First-principles data

When the (010) surface of Ti2CSi (Pmc21) (9.4 Å film) is calculated with RPBE, the theoretical energy gap is 0.00 eV.
We ran GLLB-SC on a freestanding sheet of hexagonal Ga2TeSe (P6_3mc) (2 layers) and found that its CBM effective mass is 0.17 mₑ.
When In at a substitutional site (InNi) in nickel (Ni) (12.5% In) is calculated with RPBE, the electronic density of states near the Fermi level (within about 0.4 eV) is 1.337 states/eV per atom, the near-EF spin polarization is -53.29 % and the largest atomic spin magnetic moment is 0.686 Bohr magnetons.
When LiNbO3-type lithium tantalate(11-20) surface (7.8 Å film) is calculated with DFT-PBE, the ⟨dNN⟩ is 1.913 Å, the slab thickness d between the centres of the outermost atoms is 7.875 Å and the minimum interatomic distance is 1.803 Å.